Computed values

According to DFT (r2SCAN), In2Al2N3P (space group Pmm2) (remark: without LO-TO splitting) has a highest Γ-point phonon frequency of 631 cm-1.